Simulation summary

monoclinic TaNbPt2Au8 [C2/m, #12] by HISS → density of states within about 0.4 eV of the Fermi energy 0.447 states/eV per atom